{"formula": "low quartz (silica)", "case": "complex of a vacancy on the O sublattice and a substitutional Mg impurity at the Si site, charge -2, atom: Si with 3 O at 1.68 to 1.70 Å, 1.4 Å from the defect", "xc": "DFT (r2SCAN)", "remark": "the vacancy's electrons may be shared out unevenly", "ground-state Bader charge of Si [e]": 1.74, "Δq_Bader(Si) relative to the pristine bulk [e]": -1.49}
{"formula": "gas-phase dissociative ionization e⁻ + Hf(NEtMe) → Hf⁺ + NEtMe + 2 e⁻", "xc": "r2SCAN-D4//ωB97X-D3(BJ)", "remark": "not checked against measurements; an atom's spin-orbit lowering may be too small", "thermochemical threshold at 0 K [eV]": 10.36}
{"formula": "conversion of [Si(OH)(BH3)(SiH3)2]⁻ and H2O2 to [Si(OH)(BH3)(SiH3)(OSiH3)]⁻ and H2O in water", "case": "undissociated species, c = 1 mol/L, pure H2O as implicit solvent only", "xc": "r2SCAN-D4/SMD//B3LYP-D4", "remark": "checked against only a few measurements", "reaction free energy at 25 °C [kJ/mol]": -508.5}
{"formula": "gaseous butylphosphonic acid (BuPO3H2)", "case": "O atom (bonded to P), free molecule", "xc": "RPBE ΔSCF on r2SCAN+rVV10 geometries", "O 1s CEBE (vs. vacuum, calibrated to one measured line) [eV]": 536.61, "O 1s chemical shift referenced to the oxygen atom bonded to 2 H in the free H2O molecule [eV]": -3.29}
{"formula": "bare CoSi2(111), ending in a Si-Co-Si trilayer", "case": "C atom (bonded to 3 H and O) of intact adsorbed SiMe3(OMe), coverage 0.91 per nm²", "xc": "r2SCAN on r2SCAN+rVV10 geometries", "ground-state Bader charge of C [e]": 0.38, "Bader charge on C in the core-hole state, including the charge of the hole [e]": -0.67, "adsorbate Bader electron gain in the core-hole state (overstates charge transfer)": 0.40}
{"formula": "gas-phase electron-impact dissociative ionization e + SnCl2Br2 → SnClBr2⁺ + Cl + 2e", "xc": "PBE0-D3(BJ)//ωB97X-D3(BJ)", "remark": "not checked against measurements", "thermochemical threshold at 0 K [eV]": 11.82}
{"formula": "sp²-bonded a-BN with one extra Mg atom", "case": "defect charge +2, energetically preferred site of each cell, arithmetic mean over cells", "xc": "DFT (r2SCAN)", "remark": "this method missed its lab check; the glass is a bond-switching model", "shortest interatomic distance from Mg [Å]": 2.02}
{"formula": "S-doped GaN (P63mc, 1.39% of N sites substituted, 6.1×10²⁰ cm⁻³)", "case": "periodic dopants in charge state q = 0, undoped lattice parameters from r2SCAN", "xc": "DFT (r2SCAN)", "remark": "not checked against measurements", "change in Fermi level penetration into the conduction band caused by the spin–orbit interaction (undoped host, rigid-band model, matched electron concentration) [eV]": 0.000}
{"formula": "In-substitutional Na in freestanding ML InSe", "xc": "r2SCAN+rVV10", "remark": "the same atoms are lower as another defect; a lower bound, as the guest's own compounds aren't counted; not checked against measurements", "formation energy of the neutral defect, In-rich, relative to body-centred cubic Na [eV]": 0.96, "formation energy of the neutral defect, Se-rich, relative to body-centred cubic Na [eV]": -0.24}
{"formula": "H-terminated Si(111) (one H per surface Si atom)", "case": "etch step (*Si)SiCl3 + H2O(g) → *SiH + SiCl3(OH)(g) (H2O breaking the last Si-Si back bond), 1.15 nm² surface cell", "xc": "rev-vdW-DF2//r2SCAN+rVV10", "remark": "not checked against measurements", "initial-state adsorption energy Ead (negative for binding) [eV]": -0.19, "net energy change from isolated reactants to isolated products [eV]": -0.45, "energy of reaction from infinitely separated reactants to surface-bound products prior to desorption [eV]": -0.77, "desorption energy of the gas-phase product [eV]": 0.31}
{"formula": "gaseous Si(SiH3)2", "case": "name: bis(silyl)silicon", "xc": "B2GP-PLYP-D3(BJ)//ωB97X-D3(BJ)", "electronic energy of the triplet state with respect to the singlet state [eV]": 0.38}
{"formula": "hydroxylated monoclinic HfO2(-111), with 2.3 terminal OH and 2.3 bridging OH per nm²", "case": "band of the skeletal bend at S bonded to C and two Hf (mixed with the skeletal bend at Hf bonded to six O and S; skeletal bend at CH2 bonded to C and S; one mode per cell) at the reacting site after the step OH* + EtSH → SEt* + H2O, 1.3 nm² cell", "xc": "DFT-PBEsol", "remark": "not checked against measurements; the product may have lower forms", "integrated IR absorption intensity per cell, polarised along the surface normal [km/mol]": 0.6}
{"formula": "a-InGaZnO4", "case": "Ga atom (neighbours O at 1.83, 1.83 and 1.88 Å; H at 1.55 Å; nearest metal Zn at 2.90 Å; 1.55 Å from the defect) at an O vacancy holding one H (charge -1; as H on metal; the missing O was bonded to 1 In, 1 Ga and 2 Zn; nearest metals Ga at 2.0 Å, In at 2.1 Å, Zn at 2.3 Å, Zn at 2.4 Å and In at 3.6 Å)", "xc": "HSE06 ΔSCF on r2SCAN geometries", "remark": "not checked against measurements; a learned potential made the glass; it may ionize in a larger cell; metals trap two of the electrons, and in HSE06 such forms are almost never as stable as charge +1; without the cell's charged background, about 0.2 eV higher per unit of positive charge", "Ga 2p chemical shift in binding energy, referenced to the average of all Ga sites in the defect-free film [eV]": -0.17}
{"formula": "bare Ru(0001) slab", "case": "reaction RuO4 → RuO3* + O* at a full inhibitor layer of butylphosphonic acid (bound by BuPO3H2 → PC4H10O3* + ½ H2; 5.7 per nm²), less one molecule per cell,, 1.57 nm² supercell", "xc": "r2SCAN+rVV10", "remark": "not checked against measurements; other bonds change too; the reference layer relaxed to a lower form", "adsorbed-product state energy with respect to the isolated reactants [eV]": -4.57}
{"formula": "a parallel bilayer of PtSe2 on ZrS2 sliding from AbC AbC to AbC BcA stacking", "case": "sites lettered from the bottom, anions in capitals, strained to a common lattice", "xc": "DFT (LDA)", "remark": "not checked against measurements; the LDA lacks long-range dispersion", "interlayer binding energy (in AbC AbC stacking) [meV/Å²]": 14.57}
{"formula": "fcc Ir(100) roughened by a compact island of about half a monolayer of its own atoms", "case": "simulation cell covering 118 Å² of surface", "xc": "PBEsol+SOC + Boltzmann transport", "remark": "the same calculation in r2SCAN missed its lab check", "diffusivity of surface scattering, 1 - p (0 if perfectly specular)": 0.790, "thickness-normalized surface resistivity contribution, Δρ·t per surface, thick film [μΩ cm nm]": 6.07}